Simulation summary

Compound	System	Method	Remark	Result
V_O defect in the interface region of a-SiO2 on a-InGaZnO4	4.1 Å deep in the a-SiO2 layer measured from interface 1, bonded to 2 Si	HISS	one site in one model; a metastable level in HSE06; not converged with the cell's size; the same calculation in HSE06 missed its lab check	Fermi level above the amorphous InGaZnO4 VBM at which charge states +1 and 0 have equal formation energy 3.36 eV
C substituting for O, with F added, near the a-Al2O3/a-InGaZnO4 interface	in the amorphous InGaZnO4, 6.3 Å away from interface 2	TASK	one site in one model; the glass itself may hold the carrier; includes a wider rearrangement of the stack; the same calculation in HSE06 missed its lab check	Fermi level above the amorphous InGaZnO4 VBM at which charge states +4 and +3 have equal formation energy 0.82 eV